α-ThSi2-type strontium disilicide, (110) slab, 4.7 Å film by PBE+D4 (remark: doubtful: it includes the strain energy of another functional's geometry) => specific surface energy 0.8 J m-2
rock-salt TiN in Fm-3m, neutral N vacancy, 32-atom cell, N-rich by PW91 (remark: doubtful: it includes the strain energy of another functional's geometry) => defect formation enthalpy ΔH_f 2.7 eV
ZrSSe in R3m, nanosheet, 1 layer by PET-MAD-S 1.6 (machine-learned potential) (remark: doubtful: it includes the strain energy of another functional's geometry) => E_form -1.5 eV per atom
ordered Ge0.8Si0.2 in R-3m, aluminum incorporated on the silicon sublattice (Al_Si), 1 in 14 by WC (remark: doubtful: it includes the strain energy of another functional's geometry) => energy of substitution 0.1 eV
In2AlAs3 in I-4m2, (100) surface, 6.4 Å film by PBE => electron affinity 4.6 eV
3R-tantalum disulphide in R3m by r2SCAN+D3(BJ) => electronic density of states near the Fermi level (within about 0.2 eV) 0.746 states/eV per atom, mean Fermi speed 2.698 10⁵ m/s
Mg3In2SiO8 in P1 by r²SCAN => lattice parameter a 3.276 Å, lattice constant b 5.798 Å, c 8.547 Å
MgSnAs2 in R3m by PBE+D3(BJ) (remark: doubtful) => electronic density of states near the Fermi level (within about 0.4 eV) 0.110 states/eV per atom
ordered AlP0.5As0.5 in P3m1, (11-20) slab, 7.9 Å film by PBE => specific surface energy 0.7 J m-2
PdNiIn3 in P3m1 by PET-OMat-S (machine-learned potential) => arithmetic mean of the Voigt and Reuss shear moduli 38.36 GPa, Young's modulus (Voigt–Reuss–Hill average) 100.6 GPa, second-order elastic constant C11 127.9 GPa, second-order elastic constant C12 66.51 GPa, second-order elastic constant C13 60.16 GPa, second-order elastic constant C33 174.3 GPa
In6TeSe3S2, phosphorus incorporated on the sulfur sublattice (P_S) in a sheet, 1 in 6 by PBE+D4 (remark: doubtful) => electron affinity 5.6 eV
In3P2As in I-4m2, (100) slab, 8.5 Å film by PBEsol+D3 => theoretical lowest direct band-gap energy E_dir 1.061 eV
WGeSi in I4mm, neutral W vacancy, under -1% of biaxial strain in the (001) plane, 27-atom cell by PBE => mean radial displacement of the defect's first coordination shell (positive outward) -0.030 Å, maximum displacement of a host atom from its unrelaxed position 0.104 Å
In2GaPAs2 in P3m1 by PET-OMat-S (machine-learned potential) (remark: without LO-TO splitting) => maximum zone-center phonon frequency (no LO-TO splitting) 304 cm-1
ordered Ga0.5Al0.5P in R3m, (11-20) slab, 7.7 Å film by PBE (remark: doubtful: it includes the strain energy of another functional's geometry) => specific surface energy 0.8 J m-2
Hf3Si3N8 in R3, neutral silicon-on-hafnium antisite defect (Si_Hf), 28-atom cell by PBEsol => mean radial displacement of the defect's first coordination shell (positive outward) -0.219 Å, maximum displacement of a host atom from its unrelaxed position 0.360 Å
HfTi3Si3Ge in Pm, Zr substituting for Ti (site 3 of 3), 1 in 12 by MACE-MPA-0 (machine-learned potential) => energy of substitution -0.4 eV
BaSr2HfTi2O9 in P-3m1 by PBE (remark: doubtful: the cell and its end members may not have kept one structure) => alloy formation enthalpy from the P-3m1 parent compounds Ba3HfTi2O9 and Sr3HfTi2O9 3.849 meV atom⁻¹
ordered Zn0.4Cd0.6S0.2Se0.4Te0.4 in Cm by PET-OMat-S (machine-learned potential) => incompressibility 45 GPa
SnSi2 in P3m1, (11-20) surface, 8.3 Å film, hydrogen-capped by r2SCAN+rVV10 => theoretical lowest direct band-gap energy E_dir 1.380 eV
rutile HfO2 in P42/mnm, (001) surface, 6.4 Å film by PBEsol => specific surface energy 1.6 J m-2
β-tin-type InSb in I-4m2 by LDA => E_form 0.0 eV per atom [measured: InSb (F-43m): formation enthalpy = -7.44 kcal/mol (298 K)]
Ru, (0001) film, about 9 Å thick, with Pt for the outermost Ru by PBE => electronic density of states near the Fermi level (within about 0.2 eV) 0.989 states/eV per atom
ordered W0.5Mo0.5S1.5Se0.5 in P3m1, rhenium incorporated on the molybdenum sublattice (Re_Mo), 1 in 4 by PBE+D3(BJ) => energy of substitution 1.8 eV
ordered Hf0.75Ti0.25 in Imm2 by PBE => electronic density of states near the Fermi level (within about 0.4 eV) 1.013 states/eV per atom
CaMgO4 (calcium magnesium oxide) in P21/c by PBEsol => E_form -1.9 eV per atom
orthorhombic ruthenium diboride, (100) slab, 7.1 Å film by MACE-MPA-0 (machine-learned potential) => specific surface energy 2.4 J m-2
InI in C2/c, Cd substituting for In, 1 in 14 by LDA (remark: doubtful: it includes the strain energy of another functional's geometry) => energy of substitution 0.7 eV
Mg2Ga3AlO8 in Cm, neutral O vacancy (site 6 of 6), 28-atom cell by HSE06@PBE => theoretical largest eigenvalue gap in the neighborhood of the Fermi level 2.548 eV, theoretical ε(lowest unoccupied) − ε(highest occupied) 2.548 eV
Al5P3As2 in Imm2, (100) surface, 5.9 Å film by PBE => VBM depth below vacuum 5.4 eV
ordered Sc0.875Al0.125N in Cmmm by HSE06 => theoretical largest eigenvalue gap in the neighborhood of the Fermi level 0.986 eV, theoretical ε(lowest unoccupied) − ε(highest occupied) 0.986 eV
TiSnSe4 (titanium tin selenide) in P2/m by LDA (remark: without LO-TO splitting) => maximum zone-center phonon frequency (no LO-TO splitting) 280 cm-1